Calculated properties

At the r²SCAN level, Al4Pd4Ca3 (space group #217) shows a plasma frequency of 3.67 eV, a rms Fermi velocity of 4.83 ×10⁵ m/s and a resistivity times mean free path of 18.5 ×10⁻¹⁶ Ω m².
According to r²SCAN, CrNi2Rh (space group Pmm2) has a plasma frequency of 3.88 eV, a rms Fermi velocity of 2.61 ×10⁵ m/s, a resistivity times mean free path of 9.31 ×10⁻¹⁶ Ω m², a lowest plasma frequency of 2.70 eV, a highest plasma frequency of 4.76 eV and a resistivity times mean free path along best axis of 6.79 ×10⁻¹⁶ Ω m².
At the r²SCAN level, ZnPd9Ti2 (space group #123) shows a plasma frequency of 3.39 eV, a rms Fermi velocity of 3.39 ×10⁵ m/s, a resistivity times mean free path of 16.5 ×10⁻¹⁶ Ω m², a lowest plasma frequency of 2.47 eV, a highest plasma frequency of 3.77 eV and a resistivity times mean free path along best axis of 14.1 ×10⁻¹⁶ Ω m².
According to r²SCAN, ScMnCo4 (space group F-43m) has a plasma frequency of 4.46 eV, a rms Fermi velocity of 3.02 ×10⁵ m/s, a resistivity times mean free path of 9.04 ×10⁻¹⁶ Ω m² and a spin polarisation of current of 22 %.
At the r²SCAN level, Bi3AuZr5 (space group #193) shows a plasma frequency of 2.68 eV, a rms Fermi velocity of 3.99 ×10⁵ m/s, a resistivity times mean free path of 29.2 ×10⁻¹⁶ Ω m², a lowest plasma frequency of 2.12 eV, a highest plasma frequency of 3.53 eV and a resistivity times mean free path along best axis of 18.0 ×10⁻¹⁶ Ω m².
At the r²SCAN level, IrCo (space group #8) shows a plasma frequency of 4.81 eV, a rms Fermi velocity of 3.56 ×10⁵ m/s, a resistivity times mean free path of 8.27 ×10⁻¹⁶ Ω m², a lowest plasma frequency of 4.07 eV, a highest plasma frequency of 5.40 eV and a resistivity times mean free path along best axis of 6.90 ×10⁻¹⁶ Ω m².
According to r²SCAN, NiRhP (space group P-62m) has a plasma frequency of 3.03 eV, a rms Fermi velocity of 3.11 ×10⁵ m/s, a resistivity times mean free path of 18.2 ×10⁻¹⁶ Ω m², a lowest plasma frequency of 2.90 eV, a highest plasma frequency of 3.10 eV and a resistivity times mean free path along best axis of 18.0 ×10⁻¹⁶ Ω m².
At the r²SCAN level, Ni2Sr2As2N (space group #12) shows a plasma frequency of 3.16 eV, a rms Fermi velocity of 3.63 ×10⁵ m/s, a resistivity times mean free path of 18.8 ×10⁻¹⁶ Ω m², a lowest plasma frequency of 1.62 eV, a highest plasma frequency of 3.85 eV and a resistivity times mean free path along best axis of 13.3 ×10⁻¹⁶ Ω m².
According to r²SCAN, AgAu3InGa (space group P21/m) has a plasma frequency of 6.38 eV, a rms Fermi velocity of 10.5 ×10⁵ m/s, a resistivity times mean free path of 13.4 ×10⁻¹⁶ Ω m², a lowest plasma frequency of 5.95 eV, a highest plasma frequency of 6.60 eV and a resistivity times mean free path along best axis of 12.4 ×10⁻¹⁶ Ω m².
At the r²SCAN level, W2Ru5AlB2 (space group P4/mbm) shows a plasma frequency of 3.30 eV, a rms Fermi velocity of 4.88 ×10⁵ m/s, a resistivity times mean free path of 24.0 ×10⁻¹⁶ Ω m², a lowest plasma frequency of 1.53 eV, a highest plasma frequency of 5.29 eV and a resistivity times mean free path along best axis of 10.1 ×10⁻¹⁶ Ω m².
At the r²SCAN level, Hf2GeAs (space group #166) shows a plasma frequency of 5.32 eV, a rms Fermi velocity of 7.47 ×10⁵ m/s, a resistivity times mean free path of 13.6 ×10⁻¹⁶ Ω m², a lowest plasma frequency of 5.25 eV, a highest plasma frequency of 5.35 eV and a resistivity times mean free path along best axis of 13.5 ×10⁻¹⁶ Ω m².
At the r2SCAN+rVV10 level, YbCeSe3 (space group #63) shows a plasma frequency of 0.47 eV, a rms Fermi velocity of 0.34 ×10⁵ m/s, a resistivity times mean free path of 93.4 ×10⁻¹⁶ Ω m², a lowest plasma frequency of 0.31 eV, a highest plasma frequency of 0.63 eV and a resistivity times mean free path along best axis of 58.7 ×10⁻¹⁶ Ω m².
At the r²SCAN level, BiAc2HO (space group #119) shows a plasma frequency of 0.29 eV, a rms Fermi velocity of 1.97 ×10⁵ m/s, a lowest plasma frequency of 0.23 eV and a highest plasma frequency of 0.32 eV.
According to r2SCAN+rVV10, CdPt2Rb2 (space group #166) has a plasma frequency of 4.19 eV, a rms Fermi velocity of 7.49 ×10⁵ m/s, a resistivity times mean free path of 21.5 ×10⁻¹⁶ Ω m², a lowest plasma frequency of 2.28 eV, a highest plasma frequency of 4.87 eV and a resistivity times mean free path along best axis of 16.1 ×10⁻¹⁶ Ω m².
At the r²SCAN level, Zn2Au4Ca2Ba3 (space group #164) shows a plasma frequency of 3.04 eV, a rms Fermi velocity of 4.56 ×10⁵ m/s, a resistivity times mean free path of 26.7 ×10⁻¹⁶ Ω m², a lowest plasma frequency of 2.54 eV, a highest plasma frequency of 3.26 eV and a resistivity times mean free path along best axis of 24.4 ×10⁻¹⁶ Ω m².
According to r²SCAN, PdNiY2 (space group #31) has a plasma frequency of 3.62 eV, a rms Fermi velocity of 3.78 ×10⁵ m/s, a resistivity times mean free path of 15.2 ×10⁻¹⁶ Ω m², a lowest plasma frequency of 2.96 eV, a highest plasma frequency of 4.12 eV and a resistivity times mean free path along best axis of 12.4 ×10⁻¹⁶ Ω m².